Computed values

GeSb2Te4, atomically thin sheet, +1% biaxial strain in its plane by PBE → E(ε) − E(0) 1.219 meV/atom, average in-plane stress (tensile positive) 1.044 N/m
SnCs2I6 (No. 225), -2.25% uniaxial strain along [111] by PET-OMat-S (machine-learned potential) → E(ε) − E(0) 0.891 meV/atom, applied uniaxial stress (σ > 0 for tension) -0.276 GPa
ReO3-type AlF3, -2% biaxial strain in the (001) plane by PBEsol → E(ε) − E(0) 10.66 meV/atom, mean in-plane stress σ∥ (positive = tensile) -7.659 GPa
diamond (C), +3% biaxial strain in the (001) plane, other dimensions held by r2SCAN+D3(BJ)-ATM → E(ε) − E(0) 36.85 meV/atom, mean in-plane stress σ∥ (positive = tensile) 32.96 GPa
Bi2Te2Se (No. 160), -1.6% uniaxial strain along [1-100] by PET-OMat-S+D3(BJ) (machine-learned potential) → E(ε) − E(0) 0.911 meV/atom, applied uniaxial stress (σ > 0 for tension) -0.552 GPa
SnInCu6 (No. 123), +0.5% biaxial strain in the (001) plane by PBE (remark: doubtful) → E(ε) − E(0) 0.307 meV/atom
Sn2GeSiO8 (No. 82), +1.6% biaxial strain in the (110) plane by MACE-MPA-0+D3(BJ) (machine-learned potential) → E(ε) − E(0) 4.034 meV/atom, mean in-plane stress σ∥ (positive = tensile) 3.734 GPa
TiHfPb2O6 (No. 225), +2.25% biaxial strain in the (001) plane, other dimensions held by PBEsol → E(ε) − E(0) 15.97 meV/atom, mean in-plane stress σ∥ (positive = tensile) 8.698 GPa